Calculated properties

formula, case, method, remark, segregation energy from a substitutional site in bulk Ru (negative if bound) (most stable site) [eV]
Cu at the [0001] Σ13 (314̄0) symmetric tilt grain boundary in hcp Ru, 0.83 nm² per solute atom, r2SCAN, this method missed its lab check, -0.72